Crystal	Symmetry	Case	Theory	Remark	Surface energy per unit area [J/m²]
Ba3 O9 Y4	R3	(11-26) face	r²SCAN	-	1.09
Tm5Al2O2	Imma	(121) surface	r²SCAN	-	1.08
O11 V6	P-1	(001) face	r2SCAN+rVV10	-	1.34
Al5 Fe1 Ni1	Cmcm	(100) face, treated as non-magnetic	r²SCAN	-	1.68
Li7NbO6	P1	(100) surface	r²SCAN	-	0.93
Al1 F6 K1 Rb2	Fm-3m	(111) face	r²SCAN	-	0.43
Cu1 Ge1 In1 Se4	I-4	(121) face	r²SCAN	perhaps lowered by a distortion	0.46
Cr₂GaC MAX phase	P6₃/mmc	(10-12) face	PBEsol	-	2.26